Calculated properties

Within PBEsol, Hf2Zr2TiS10 (space group R3m, No. 160) is found to have a formation energy of -1.29 eV per atom.